Cs3Ag3Ta2S8 (space group C2); r2SCAN+rVV10 shifted to the HSE06 gap; optical absorption edge at 1 μm⁻¹ (direct transitions only): 3.46 eV; calculated absorption onset relative to the band gap: 0.35 eV; optical absorption edge at 10 μm⁻¹ (direct transitions only): 3.53 eV; direct-transition absorption coefficient α(589 nm): 0.00 per μm; η_max of an ideal 0.5 μm thick solar cell (direct transitions only): 1.4 %
layered double perovskite Cs4CdSb2Cl12; r2SCAN+rVV10 shifted to the HSE06 gap; optical absorption edge at 1 μm⁻¹ (direct transitions only): 3.49 eV; calculated absorption onset relative to the band gap: 0.24 eV; optical absorption edge at 10 μm⁻¹ (direct transitions only): 3.77 eV; direct-transition absorption coefficient α(589 nm): 0.00 per μm; η_max of an ideal 0.5 μm thick solar cell (direct transitions only): 1.4 %
KZn(CO3)F (space group P-6c2); r2SCAN shifted to the HSE06 gap; optical absorption edge at 1 μm⁻¹ (direct transitions only): 7.42 eV; calculated absorption onset relative to the band gap: 1.12 eV; optical absorption edge at 10 μm⁻¹ (direct transitions only): 7.90 eV; direct-transition absorption coefficient α(589 nm): 0.00 per μm; η_max of an ideal 0.5 μm thick solar cell (direct transitions only): 0.0 %
CuPuCl4 (space group C2/c); r2SCAN+rVV10 shifted to the HSE06 gap; optical absorption edge at 1 μm⁻¹ (direct transitions only): 3.09 eV; calculated absorption onset relative to the band gap: 0.08 eV; optical absorption edge at 10 μm⁻¹ (direct transitions only): 4.04 eV; direct-transition absorption coefficient α(589 nm): 0.00 per μm; η_max of an ideal 0.5 μm thick solar cell (direct transitions only): 3.4 %
Bi2FeGaO6 (space group Cm); r2SCAN+U shifted to the HSE06 gap; optical absorption edge at 1 μm⁻¹ (direct transitions only): 3.58 eV; calculated absorption onset relative to the band gap: 0.45 eV; optical absorption edge at 10 μm⁻¹ (direct transitions only): 3.84 eV; direct-transition absorption coefficient α(589 nm): 0.00 per μm; η_max of an ideal 0.5 μm thick solar cell (direct transitions only): 0.9 %
NiSnF6 (space group C2/m); r2SCAN+U shifted to the HSE06 gap; optical absorption edge at 1 μm⁻¹ (direct transitions only): 6.09 eV; calculated absorption onset relative to the band gap: 0.72 eV; optical absorption edge at 10 μm⁻¹ (direct transitions only): 6.70 eV; direct-transition absorption coefficient α(589 nm): 0.00 per μm; η_max of an ideal 0.5 μm thick solar cell (direct transitions only): 0.0 %
C16H48Si8 (space group P-1); r2SCAN+rVV10 shifted to the HSE06 gap; optical absorption edge at 1 μm⁻¹ (direct transitions only): 4.97 eV; calculated absorption onset relative to the band gap: 0.54 eV; optical absorption edge at 10 μm⁻¹ (direct transitions only): 5.21 eV; direct-transition absorption coefficient α(589 nm): 0.00 per μm; η_max of an ideal 0.5 μm thick solar cell (direct transitions only): 0.0 %
C13H13ClN2O (space group P-1); r2SCAN+rVV10 shifted to the HSE06 gap; optical absorption edge at 1 μm⁻¹ (direct transitions only): 2.77 eV; calculated absorption onset relative to the band gap: 0.13 eV; optical absorption edge at 10 μm⁻¹ (direct transitions only): 2.77 eV; direct-transition absorption coefficient α(589 nm): 0.00 per μm; η_max of an ideal 0.5 μm thick solar cell (direct transitions only): 6.5 %
MgCd3(CO3)4 (space group R-3); r2SCAN shifted to the HSE06 gap; optical absorption edge at 1 μm⁻¹ (direct transitions only): 6.20 eV; calculated absorption onset relative to the band gap: 1.17 eV; optical absorption edge at 10 μm⁻¹ (direct transitions only): 6.77 eV; direct-transition absorption coefficient α(589 nm): 0.00 per μm; η_max of an ideal 0.5 μm thick solar cell (direct transitions only): 0.0 %
NaCd2F5 (space group Cmcm); r2SCAN shifted to the HSE06 gap; optical absorption edge at 1 μm⁻¹ (direct transitions only): 6.24 eV; calculated absorption onset relative to the band gap: 0.80 eV; optical absorption edge at 10 μm⁻¹ (direct transitions only): 6.80 eV; direct-transition absorption coefficient α(589 nm): 0.00 per μm; η_max of an ideal 0.5 μm thick solar cell (direct transitions only): 0.0 %
LiFePO4 (space group Pnma); r2SCAN+U shifted to the HSE06 gap; optical absorption edge at 1 μm⁻¹ (direct transitions only): 4.29 eV; calculated absorption onset relative to the band gap: 0.15 eV; optical absorption edge at 10 μm⁻¹ (direct transitions only): 6.25 eV; direct-transition absorption coefficient α(589 nm): 0.00 per μm; η_max of an ideal 0.5 μm thick solar cell (direct transitions only): 0.0 %
Fr2BeH4 (space group Pnma); r2SCAN shifted to the HSE06 gap; optical absorption edge at 1 μm⁻¹ (direct transitions only): 5.12 eV; calculated absorption onset relative to the band gap: 0.06 eV; optical absorption edge at 10 μm⁻¹ (direct transitions only): 5.36 eV; direct-transition absorption coefficient α(589 nm): 0.00 per μm; η_max of an ideal 0.5 μm thick solar cell (direct transitions only): 0.0 %
CsRb(NO3)2 (space group C2/c); r2SCAN shifted to the HSE06 gap; optical absorption edge at 1 μm⁻¹ (direct transitions only): 6.54 eV; calculated absorption onset relative to the band gap: 1.35 eV; optical absorption edge at 10 μm⁻¹ (direct transitions only): 6.68 eV; direct-transition absorption coefficient α(589 nm): 0.00 per μm; η_max of an ideal 0.5 μm thick solar cell (direct transitions only): 0.0 %
SrGaNpO6 (space group P-31c); r2SCAN shifted to the HSE06 gap; optical absorption edge at 1 μm⁻¹ (direct transitions only): 3.06 eV; calculated absorption onset relative to the band gap: 0.09 eV; optical absorption edge at 10 μm⁻¹ (direct transitions only): 3.96 eV; direct-transition absorption coefficient α(589 nm): 0.00 per μm; η_max of an ideal 0.5 μm thick solar cell (direct transitions only): 3.3 %
C9H7NaO7 (space group P-1); r2SCAN+rVV10 shifted to the HSE06 gap; optical absorption edge at 1 μm⁻¹ (direct transitions only): 4.43 eV; calculated absorption onset relative to the band gap: 0.14 eV; optical absorption edge at 10 μm⁻¹ (direct transitions only): 4.53 eV; direct-transition absorption coefficient α(589 nm): 0.00 per μm; η_max of an ideal 0.5 μm thick solar cell (direct transitions only): 0.0 %
Tl2HfBr4Cl2 (space group C2/m); r2SCAN+rVV10 shifted to the HSE06 gap; optical absorption edge at 1 μm⁻¹ (direct transitions only): 4.45 eV; calculated absorption onset relative to the band gap: 0.31 eV; optical absorption edge at 10 μm⁻¹ (direct transitions only): 4.62 eV; direct-transition absorption coefficient α(589 nm): 0.00 per μm; η_max of an ideal 0.5 μm thick solar cell (direct transitions only): 0.0 %